Simulation summary

We ran DFT (LDA) on trigonal GaBiSe2Te (P3m1) and found that its formation energy from the elements is -0.30 eV atom⁻¹. We ran PBEsol0 on orthorhombic Cu2CdSiS4 (Pmn2_1) ((010) plane strained biaxially by +1.5%, remaining dimensions unchanged) and found that its theoretical electronic band gap is 2.84 eV. As measured, unstrained Cu2CdSiS4 (wurtz-stannite, Pmn21) has a band gap of 2.45 eV (300 K, indirect). When monoclinic BaHfSb2O8 (C2/m) is calculated with DFT-PBEsol, the cell volume per atom is 16.8 Å³/atom. When Zr4Rh4Sb3As (P-43m) is calculated with DFT (r2SCAN), the formation energy from the elements is -1.13 eV atom⁻¹. When monoclinic C2H12F6N6Ti (C2/m) (under an applied pressure of 2 GPa) is calculated with rVV10, the cell volume per atom is 8.8 Å³/atom. We ran r²SCAN+rVV10 on trigonal MoTiSnS6 (P3m1) and found that its formation energy from the elements is -0.91 eV atom⁻¹. We ran DFT-PBEsol on monoclinic CrPt5 (Pm) (uniaxial [010] strain of -1.2%) and found that its mean density of states in a window of roughly ±0.4 eV centred on E_F is 1.286 states/eV per atom, its maximum spin magnetic moment on a single atom is 2.408 μ_B, its E(ε) − E(0) is 1.868 meV/atom and its axial stress under uniaxial loading (tensile positive) is -3.355 GPa. We ran GLLB-SC on rhombohedral HfSeH2 (R3m) and found that its theoretical electronic band gap is 1.37 eV. We ran r²SCAN+D3(BJ)-ATM+SOC on rhombohedral CIN (R3m) (under an applied pressure of 2 GPa) and found that its cell volume per atom is 22.1 Å³/atom. We ran DFT-PBEsol on ZnMg5Se4Te2 (P3m1) and found that its theoretical minimum direct energy gap is 0.763 eV. We ran DFT-PBEsol on NbMoCu2Al4 (P-4m2) (remark: doubtful: it relaxed to a cell whose proportions differ from the given one's by over 8%) and found that its mean density of states in a window of roughly ±0.4 eV centred on E_F is 0.632 states/eV per atom. We ran OFR2 on cubic LiAu2 (Fd-3m) (lattice fixed to that of LiPt2) and found that its theoretical electronic band gap is 0.00 eV. When orthorhombic AgSnTlS3 (Cmcm) is calculated with MS-B86bl, the median of the optical transition energies is 3.426 eV. We ran DFT-PBEsol on tetragonal Mn2FePt2CoAl2 (P-4m2) and found that its mass density is 10.85 g/cm³, its average nearest-neighbor distance is 2.549 Å, its lattice parameter a is 4.170 Å, its unit-cell parameter c is 5.884 Å and its average distance from the Pt site to its 8 nearest neighbors is 2.552 Å. When trigonal P2Se3 (P-3m1) (lattice fixed to that of As2Se3) is calculated with rev-vdW-DF2, the elastic stiffness constant C44 is 4.86 GPa and the Poisson's ratio (Voigt–Reuss–Hill average) is 0.181. When orthorhombic CaCu2O3 (Pmmn) (biaxially strained by -0.5% in the (001) plane) is calculated with DFT (LDA), the mean density of states in a window of roughly ±0.4 eV centred on E_F is 0.278 states/eV per atom. We ran hybrid DFT (HSE06) on tetragonal NaYO2 (I4_1/amd) and found that its theoretical minimum direct energy gap is 6.010 eV. We ran r²SCAN+D3(BJ) on tetragonal Zr2GePTe2 (P-4m2) and found that its theoretical electronic band gap is 0.00 eV. When La2Pd4Pt2Si (C2/m) is calculated with r²SCAN+rVV10, the mean density of states in a window of roughly ±0.2 eV centred on E_F is 0.387 states/eV per atom. We ran rev-vdW-DF2 on AlBr2I (C2/m) and found that its conduction-band effective mass is 0.93 mₑ. When trigonal NiAgCu2In2 (P3m1) is calculated with rMS-RPBEl, the mean density of states in a window of roughly ±0.2 eV centred on E_F is 0.305 states/eV per atom. When reidite (ZrSiO4) (I41/a) (at 4 GPa) is calculated with DFT (r2SCAN), the energy at which optical absorption first reaches 10 per micrometre is 4.998 eV, the power reflection coefficient at 589 nm is 12.16 %, the index of refraction at 589 nm is 2.071, the imaginary part of the refractive index at 589 nm is 0.000, the index of refraction at 193 nm is 2.639 and the imaginary part of the refractive index at 193 nm is 0.479. Experiment gives ZrSiO4 (zircon, I41/amd) at ambient pressure a refractive index of 1.923 (white light). When monoclinic WSbBi (C2/m) is calculated with TM, the mean density of states in a window of roughly ±0.2 eV centred on E_F is 0.473 states/eV per atom. When monoclinic La6As2P3Te (C2/m) is calculated with DFT (r2SCAN), the formation energy from the elements is -1.87 eV atom⁻¹.